Computed values

Calculations on orthorhombic Zn₁₁Yb₃ (Immm, #71) with DFT-r2SCAN yield an imaginary part of the interband dielectric function at 0.5 eV of 101, an imaginary part of the interband dielectric function at 0.75 eV of 78, an imaginary part of the interband dielectric function at 1 eV of 51, an imaginary part of the interband dielectric function at 1.25 eV of 40, an imaginary part of the interband dielectric function at 1.5 eV of 32 and an imaginary part of the interband dielectric function at 2 eV of 19.
With r2SCAN+rVV10, we obtain for orthorhombic Sn₂SrTe₄ (Cmcm, #63) an imaginary part of the interband dielectric function at 0.5 eV of 22, an imaginary part of the interband dielectric function at 0.75 eV of 51, an imaginary part of the interband dielectric function at 1 eV of 21, an imaginary part of the interband dielectric function at 1.25 eV of 15, an imaginary part of the interband dielectric function at 1.5 eV of 15 and an imaginary part of the interband dielectric function at 2 eV of 16.
Calculations on cubic Co₄Ca₃Si₄ (I-43m, #217) with DFT-r2SCAN yield an imaginary part of the interband dielectric function at 3 eV of 12 and an imaginary part of the interband dielectric function at 5 eV of 8.5.
With DFT-r2SCAN, we obtain for hexagonal PtRu₃ (P-6m2, #187) an imaginary part of the interband dielectric function at 0.5 eV of 110, an imaginary part of the interband dielectric function at 0.75 eV of 98, an imaginary part of the interband dielectric function at 1 eV of 80, an imaginary part of the interband dielectric function at 1.25 eV of 69, an imaginary part of the interband dielectric function at 1.5 eV of 49 and an imaginary part of the interband dielectric function at 2 eV of 44.
Calculations on orthorhombic Zn₅NiSc₆ (Cmmm, #65) with DFT-r2SCAN yield an imaginary part of the interband dielectric function at 3 eV of 11 and an imaginary part of the interband dielectric function at 5 eV of 7.7.
With DFT-r2SCAN, we obtain for TiFeNiIr (Pmmm) an imaginary part of the interband dielectric function at 3 eV of 23 and an imaginary part of the interband dielectric function at 5 eV of 7.7.
With DFT-r2SCAN, we obtain for hexagonal PtNiSr (P6₃/mmc, #194) an imaginary part of the interband dielectric function at 0.5 eV of 9.6, an imaginary part of the interband dielectric function at 0.75 eV of 16, an imaginary part of the interband dielectric function at 1 eV of 22, an imaginary part of the interband dielectric function at 1.25 eV of 21, an imaginary part of the interband dielectric function at 1.5 eV of 24 and an imaginary part of the interband dielectric function at 2 eV of 17.
Calculations on orthorhombic AlAu₂ (Cmc2₁, #36) with DFT-r2SCAN yield an imaginary part of the interband dielectric function at 0.5 eV of 66, an imaginary part of the interband dielectric function at 0.75 eV of 62, an imaginary part of the interband dielectric function at 1 eV of 57, an imaginary part of the interband dielectric function at 1.25 eV of 66, an imaginary part of the interband dielectric function at 1.5 eV of 55 and an imaginary part of the interband dielectric function at 2 eV of 34.